Simulation summary

[r²SCAN+rVV10] isolated C atom on unsupported graphene with a DV defect (remark: r2SCAN+rVV10 missed the one such barrier measured; a lower site may be missing; the atom falls into the opening, which then holds it; leaving the opening costs more; changing places with one of the sheet's atoms may be far easier): E_a for sheet penetration from the landing site = 0.00 eV
[r²SCAN on HSE06 geometries] monoclinic zirconium oxide, C atom occupying an O lattice site complexed with a Si atom occupying a Zr lattice site, charge -1, spin 1/2, on the O site with 4 Zr at a mean 2.21 Å, about C1 symmetry, nucleus: Zr with 6 O at 2.07 to 2.31 Å and 1 C at 2.57 Å, 2.57 Å from the atom with the most spin (remark: this charge is never the stable one): ⁹¹Zr quadrupole coupling constant C_Q = -30.7 MHz, net unpaired spin inside the atomic Voronoi polyhedron = 0.014 electrons
[HSE06 ΔSCF on r²SCAN+rVV10 geometries] NH2- and NH-covered beta-phase Si3N4(0001) (6.0 and 6.0 per nm², respectively), N atom (in a molecule with no bond to the surface; bonded to 2 C and Mo; accepting an H bond from N; one of 2 alike) of intact adsorbed Mo(NtBu)2(NMe2)2, θ = 0.67 nm⁻² (remark: not checked against measurements): N 1s CLS relative to N bonded to 2 C and one Mo in free bis(tert-butylimido)bis(dimethylamido)molybdenum = -0.57 eV
[rev-vdW-DF2] AlH3(N(CH3)3) adsorbed on Al-terminated NiAl(100): shortest adsorbate-surface Al-Al bond length = 2.54 angstrom, shortest Al–Ni bond length between adsorbate and surface = 2.92 angstrom, shortest H–Al bond length between adsorbate and surface = 1.70 angstrom, Al–N bond distance in the adsorbate = 2.08 angstrom, maximum C-N bond length within the adsorbate = 1.49 angstrom, maximum Al-H bond length within the adsorbate = 1.84 angstrom
[PBEsol ΔSCF on r²SCAN+rVV10 geometries] bare β-Ga2O3(010), C atom (in C4H10Ga; bonded to 2 H, C and Ga; C-C 1.53 Å, C-Ga 1.96 Å) of reacted GaEt3 (split into C4H10Ga (on O) and C2H5 (on Ga)), coverage 0.73 per nm² (remark: not checked against measurements; the surface is metastable, as it has a lower form; other products may be lower): C 1s binding energy shift referenced to C bonded to 2 H, C and Ga in gaseous triethylgallium = 0.09 eV
[HSE06+D3(BJ)//r²SCAN+rVV10] O/wurtzite ZnO(10-10) (single adatom, bare surface) (remark: not checked against measurements): E_b of the adatom relative to the free atom (negative = bound) = -1.628 eV
[RPBE//r²SCAN+rVV10] hydroxylated monoclinic HfO2(-111), with 2.3 terminal OH and 2.3 bridging OH per nm², reaction O-H* + Hf(MeCp)2Me(OMe) → O-Hf(MeCp)2Me* + MeOH (first ligand exchange), 1.31 nm² cell (remark: r2SCAN+rVV10 missed its lab check on barriers; a lower path may exist): energy barrier from a local minimum to a saddle point, largest along the path = 0.46 eV, transition-state energy relative to the separated reactants = 1.80 eV, E_rev‡, largest minimum-to-saddle rise = 0.42 eV
[r2SCAN] ruthenium metal (space group P63/mmc, #194), ordered alloy with molybdenum at a site fraction x = 1/16 on the ruthenium sublattice, neutral Ru15Mo supercell, space group P-6m2: average lattice parameter a referred to the host unit cell = 2.710 angstrom, average lattice parameter c referred to the host unit cell = 4.278 angstrom
[RPBE on r²SCAN geometries] amorphous Hf41Si11N48 with one Hf atom replaced by Sb, averaged over sites (remark: not checked against measurements; a learned potential made the glass; some hops differ from the host atom's; only 2 sites gave a value; sites were chosen for an easy hop of the host's atom): binding energy to a neighboring Hf vacancy (positive = attractive) = -0.66 eV, vacancy-mechanism activation energy referenced to Hf self-diffusion, ΔE_m − E_b with E_b positive for attraction = 0.03 eV
[RPBE//rev-vdW-DF2] CH3CH(CH3)OH/Ir(111) with 3.1 acac nm⁻² preadsorbed, 1.61 nm² cell, acac: acetylacetonate (remark: the same calculation in rev-vdW-DF2 missed its lab check on clean surfaces; the layer has a lower arrangement that the search missed; the search may have missed a lower arrangement of the layer): adsorbate binding energy (negative = attractive) = 1.37 eV
[HSE06] germanium, H interstitial, at the measured lattice, charge 0, spin 1/2, about D3d symmetry, nucleus: Ge with 4 Ge at 2.45 Å, 4.02 Å from the atom with the most spin, mean of 12 alike (remark: this charge is never the stable one; probably depends on the cell's size): net unpaired spin inside the atomic Voronoi polyhedron = 0.002 electrons, site-projected net spin of s character (PAW sphere) = 0.001 electrons
[RPBE on rescaled r²SCAN geometries] Nb4N3 (space group I4/mmm, #139), V_Nb–O complex, the lowest of the inequivalent Nb sites, O next to 5 Nb, host N displaced off the lattice sites, including the vacancy's formation, O taken from O2 gas, removed Nb referred to the pure element (remark: not checked against measurements): energy of solution ΔE_sol (ZPE not included) = -2.03 eV, E_sol incl. r2SCAN ZPE = -2.00 eV